- Li-doped ZnTe (F-43m, 5.6×10²⁰ cm⁻³, 3.12% of Zn sites substituted), neutral dopants in a periodic supercell, lattice constants fixed at the undoped r2SCAN+rVV10 values, without SOC: LAK on r2SCAN geometries (remark: not checked against measurements) dopant scattering potential for holes (rms matrix element times cell volume, between states 0.52 Å⁻¹ apart and 0.21 eV from the band edge) 26 eV Å³
- GaSb (space group F-43m) doped with Si to 1.1×10²¹ cm⁻³ (6.25% substitution of Sb), neutral dopants in a periodic supercell, lattice constants fixed at the undoped r2SCAN+rVV10 values, without SOC: TASK on r2SCAN geometries (remark: not checked against measurements) dopant scattering potential for holes (rms matrix element times cell volume, between states 0.73 Å⁻¹ apart and 0.32 eV from the band edge) 19 eV Å³